First-principles data

freestanding (101)-oriented tetragonal ZrO$_2$ (P42/nmc) thin film with a thickness of 6 cation layers, bare slab, Ba-doped in the central layers, 1 Zr replaced and 1 O removed per 45 Å² cell, indexed to a 3.6 × 3.6 × 5.2 Å cell / r2SCAN+rVV10 (remark: not checked against measurements; includes the doped film's leaving its phase) / average bond-vector distortion on doping, cation layer 1 from the surface, two-face average 0.33 angstrom / average bond-vector distortion on doping, cation layer 2 from the surface, two-face average 0.35 angstrom / average bond-vector distortion on doping, cation layer 3 from the surface, two-face average 0.49 angstrom
slab model of the orthorhombic Pca21 ZrO$_2$ (001) surface (free-standing, 6 cation layers), polar axis ∥ c, per 1×2 cell (53 Å²): 2 adsorbed OH⁻ (+P face), 2 adsorbed H⁺ (−P face), 1 Si_Zr (outermost cation layer, +P face) / r2SCAN+rVV10 (remark: not checked against measurements) / mean bond-vector displacement upon doping in cation plane 1, counted from the positive polarization face 0.24 angstrom / mean bond-vector displacement upon doping in cation plane 2, counted from the positive polarization face 0.12 angstrom / mean bond-vector displacement upon doping in cation plane 3, counted from the positive polarization face 0.03 angstrom / mean bond-vector displacement upon doping in cation plane 4, counted from the positive polarization face 0.01 angstrom / mean bond-vector displacement upon doping in cation plane 5, counted from the positive polarization face 0.01 angstrom / mean bond-vector displacement upon doping in cation plane 6, counted from the positive polarization face 0.00 angstrom
unsupported (001) nanosheet comprising 6 cationic layers of m-HfO$_2$ (P21/c), 2x1 cell, bare film, La-doped at 2 Hf sites with 1 O vacancy, cell area 53 Å², dopants in the 2nd cation layer / r2SCAN+rVV10 (remark: not checked against measurements) / mean bond-vector displacement upon doping in cation plane 1 from the face nearest the dopants 0.50 angstrom / mean bond-vector displacement upon doping in cation plane 2 from the face nearest the dopants 0.58 angstrom / mean bond-vector displacement upon doping in cation plane 3 from the face nearest the dopants 0.14 angstrom / mean bond-vector displacement upon doping in cation plane 4 from the face nearest the dopants 0.05 angstrom / mean bond-vector displacement upon doping in cation plane 5 from the face nearest the dopants 0.02 angstrom / mean bond-vector displacement upon doping in cation plane 6 from the face nearest the dopants 0.01 angstrom
freestanding GaN thin film with (0001) orientation and 7 cation layers derived from the wurtzite structure (P63mc), 2×2 cell (35 Å²), OH⁻ on the +P face and H⁺ on the −P face, 3 each, 1 Y-for-Ga substitution(s) in the middle layers / r2SCAN+rVV10 (remark: not checked against measurements) / mean bond-vector displacement upon doping in cation plane 1, counted from the positive polarization face 0.02 angstrom / mean bond-vector displacement upon doping in cation plane 2, counted from the positive polarization face 0.04 angstrom / mean bond-vector displacement upon doping in cation plane 3, counted from the positive polarization face 0.09 angstrom / mean bond-vector displacement upon doping in cation plane 4, counted from the positive polarization face 0.13 angstrom / mean bond-vector displacement upon doping in cation plane 5, counted from the positive polarization face 0.05 angstrom / mean bond-vector displacement upon doping in cation plane 6, counted from the positive polarization face 0.01 angstrom
a free-standing (111) film of 6 cation layers cut from polar orthorhombic (Pca21) ZrO2, polar axis c, 1×2 cell, with 2 × (OH⁻ added on the positive face and H⁺ added on the negative face), doped with 2 La for Zr and 1 O vacancy per 92 Å² cell, dopants in the middle layers / r2SCAN+rVV10 (remark: not checked against measurements) / mean bond-vector displacement upon doping in cation plane 1, counted from the positive polarization face 0.21 angstrom / mean bond-vector displacement upon doping in cation plane 2, counted from the positive polarization face 0.32 angstrom / mean bond-vector displacement upon doping in cation plane 3, counted from the positive polarization face 0.33 angstrom / mean bond-vector displacement upon doping in cation plane 4, counted from the positive polarization face 0.09 angstrom / mean bond-vector displacement upon doping in cation plane 5, counted from the positive polarization face 0.02 angstrom / mean bond-vector displacement upon doping in cation plane 6, counted from the positive polarization face 0.01 angstrom
freestanding (101)-oriented tetragonal HfO$_2$ (P42/nmc) thin film with a thickness of 6 cation layers, Miller indices referred to the 3.6 × 3.6 × 5.2 Å cell, unpassivated, 1 Si_Hf per 45 Å² surface cell, dopants in the outermost cation layer / r2SCAN+rVV10 (remark: not checked against measurements; the doped film is only metastable) / mean bond-vector displacement upon doping in cation plane 1 from the face nearest the dopants 0.79 angstrom / mean bond-vector displacement upon doping in cation plane 2 from the face nearest the dopants 0.34 angstrom / mean bond-vector displacement upon doping in cation plane 3 from the face nearest the dopants 0.15 angstrom / mean bond-vector displacement upon doping in cation plane 4 from the face nearest the dopants 0.05 angstrom / mean bond-vector displacement upon doping in cation plane 5 from the face nearest the dopants 0.02 angstrom / mean bond-vector displacement upon doping in cation plane 6 from the face nearest the dopants 0.01 angstrom
slab model of the orthorhombic Pca21 HfO$_2$ (010) surface (free-standing, 6 cation layers), polar axis c, 2×1 cell, bare, 2 Gd for Hf and 1 O vacancy per 53 Å² cell, dopants in the middle layers / r2SCAN+rVV10 (remark: not checked against measurements; includes the doped film's leaving its phase) / mean bond-vector displacement upon doping in cation plane 1, counted from the undoped film's higher-vacuum-level face 0.11 angstrom / mean bond-vector displacement upon doping in cation plane 2, counted from the undoped film's higher-vacuum-level face 0.35 angstrom / mean bond-vector displacement upon doping in cation plane 3, counted from the undoped film's higher-vacuum-level face 0.58 angstrom / mean bond-vector displacement upon doping in cation plane 4, counted from the undoped film's higher-vacuum-level face 0.45 angstrom / mean bond-vector displacement upon doping in cation plane 5, counted from the undoped film's higher-vacuum-level face 0.45 angstrom / mean bond-vector displacement upon doping in cation plane 6, counted from the undoped film's higher-vacuum-level face 0.27 angstrom
unsupported ($\bar{1}$11) nanosheet comprising 6 cationic layers of m-ZrO$_2$ (P21/c), unpassivated, 1 Sn on Zr sites per 44 Å² surface cell, dopants in the central layers / r2SCAN+rVV10 (remark: not checked against measurements) / average bond-vector distortion on doping, cation layer 1 from the surface, two-face average 0.01 angstrom / average bond-vector distortion on doping, cation layer 2 from the surface, two-face average 0.01 angstrom / average bond-vector distortion on doping, cation layer 3 from the surface, two-face average 0.03 angstrom
a free-standing (0001) film of 6 cation layers cut from hexagonal (P-3m1) La2O3, indexed on a 3.9 × 3.9 × 6.1 Å cell, 2×2 cell, bare, doped with 2 N for O and 1 O vacancy per 53 Å² cell, dopants in the outermost cation layer / r2SCAN+rVV10 (remark: not checked against measurements) / mean bond-vector displacement upon doping in cation plane 1 from the face nearest the dopants 0.58 angstrom / mean bond-vector displacement upon doping in cation plane 2 from the face nearest the dopants 0.13 angstrom / mean bond-vector displacement upon doping in cation plane 3 from the face nearest the dopants 0.02 angstrom / mean bond-vector displacement upon doping in cation plane 4 from the face nearest the dopants 0.01 angstrom / mean bond-vector displacement upon doping in cation plane 5 from the face nearest the dopants 0.01 angstrom / mean bond-vector displacement upon doping in cation plane 6 from the face nearest the dopants 0.01 angstrom
unsupported ($\bar{1}$11) nanosheet comprising 6 cationic layers of m-ZrO$_2$ (P21/c), 2 Zr replaced by Y in the middle of the film, with 1 O vacancy, per 44 Å² cell, no adsorbates / r2SCAN+rVV10 (remark: not checked against measurements) / average bond-vector distortion on doping, cation layer 1 from the surface, two-face average 0.09 angstrom / average bond-vector distortion on doping, cation layer 2 from the surface, two-face average 0.14 angstrom / average bond-vector distortion on doping, cation layer 3 from the surface, two-face average 0.27 angstrom
slab model of the orthorhombic Pca21 Hf$_{0.5}$Zr$_{0.5}$O$_2$ (010) surface (free-standing, 6 cation layers), polar axis c, Hf and Zr in alternate planes, 2×1 cell, bare, doped with 2 N for O and 1 O vacancy per 53 Å² cell, dopants in the outermost cation layer / r2SCAN+rVV10 (remark: not checked against measurements) / mean bond-vector displacement upon doping in cation plane 1 from the face nearest the dopants 0.52 angstrom / mean bond-vector displacement upon doping in cation plane 2 from the face nearest the dopants 0.37 angstrom / mean bond-vector displacement upon doping in cation plane 3 from the face nearest the dopants 0.42 angstrom / mean bond-vector displacement upon doping in cation plane 4 from the face nearest the dopants 0.26 angstrom / mean bond-vector displacement upon doping in cation plane 5 from the face nearest the dopants 0.08 angstrom / mean bond-vector displacement upon doping in cation plane 6 from the face nearest the dopants 0.03 angstrom
self-supporting (101)-cut sheet of tetragonal anatase (I41/amd) TiO$_2$ made up of 6 layers of cations, 2x1 cell, bare film, Lu-doped at 2 Ti sites with 1 O vacancy, cell area 39 Å², dopants in the 2nd cation layer / r2SCAN+rVV10 (remark: not checked against measurements) / mean bond-vector displacement upon doping in cation plane 1 from the face nearest the dopants 0.40 angstrom / mean bond-vector displacement upon doping in cation plane 2 from the face nearest the dopants 0.75 angstrom / mean bond-vector displacement upon doping in cation plane 3 from the face nearest the dopants 0.27 angstrom / mean bond-vector displacement upon doping in cation plane 4 from the face nearest the dopants 0.07 angstrom / mean bond-vector displacement upon doping in cation plane 5 from the face nearest the dopants 0.03 angstrom / mean bond-vector displacement upon doping in cation plane 6 from the face nearest the dopants 0.01 angstrom
freestanding (101)-oriented tetragonal Hf$_{0.5}$Zr$_{0.5}$O$_2$ (P42/nmc) thin film with a thickness of 6 cation layers, indexed on a 3.6 × 3.6 × 5.2 Å cell, Hf and Zr in alternate planes, with 2 H2O taken up on each face, doped with 1 Si for Hf per 45 Å² cell, dopants in the middle layers / r2SCAN+rVV10 (remark: not checked against measurements; sensitive to the arrangement of H) / mean bond-vector displacement upon doping in cation plane 1, counted from the undoped film's higher-vacuum-level face 0.07 angstrom / mean bond-vector displacement upon doping in cation plane 2, counted from the undoped film's higher-vacuum-level face 0.18 angstrom / mean bond-vector displacement upon doping in cation plane 3, counted from the undoped film's higher-vacuum-level face 0.29 angstrom / mean bond-vector displacement upon doping in cation plane 4, counted from the undoped film's higher-vacuum-level face 0.18 angstrom / mean bond-vector displacement upon doping in cation plane 5, counted from the undoped film's higher-vacuum-level face 0.07 angstrom / mean bond-vector displacement upon doping in cation plane 6, counted from the undoped film's higher-vacuum-level face 0.08 angstrom
freestanding (101)-oriented tetragonal HfO$_2$ (P42/nmc) thin film with a thickness of 6 cation layers, bare slab, Be-doped in the central layers, 1 Hf replaced and 1 O removed per 45 Å² cell, indexed to a 3.6 × 3.6 × 5.2 Å cell / r2SCAN+rVV10 (remark: not checked against measurements; the doped film is only metastable) / average bond-vector distortion on doping, cation layer 1 from the surface, two-face average 0.19 angstrom / average bond-vector distortion on doping, cation layer 2 from the surface, two-face average 0.29 angstrom / average bond-vector distortion on doping, cation layer 3 from the surface, two-face average 0.31 angstrom
a free-standing (10-10) film of 6 cation layers cut from wurtzite (P63mc) AlN, 3×2 cell, bare, doped with 1 In for Al per 92 Å² cell, dopants in the outermost cation layer / r2SCAN+rVV10 (remark: not checked against measurements) / mean bond-vector displacement upon doping in cation plane 1 from the face nearest the dopants 0.07 angstrom / mean bond-vector displacement upon doping in cation plane 2 from the face nearest the dopants 0.02 angstrom / mean bond-vector displacement upon doping in cation plane 3 from the face nearest the dopants 0.00 angstrom / mean bond-vector displacement upon doping in cation plane 4 from the face nearest the dopants 0.00 angstrom / mean bond-vector displacement upon doping in cation plane 5 from the face nearest the dopants 0.00 angstrom / mean bond-vector displacement upon doping in cation plane 6 from the face nearest the dopants 0.00 angstrom